Na$_3$LiS$_6$ (Cm, #8) | rSCAN | theoretical band gap: 1.47 eV
In2GaPSb2 (Imm2), (010) surface, 13.3 Å film | PBE | surface energy: 0.38 J/m2
NbVO$_5$ (Cm, #8) | MACE-MPA-0+D3(BJ) (machine-learned potential) | volume: 13.5 Å³/atom
PbVSe$_3$ (P6$_3$/mmc, #194) | PBE | net magnetic moment: 0.12 μB/atom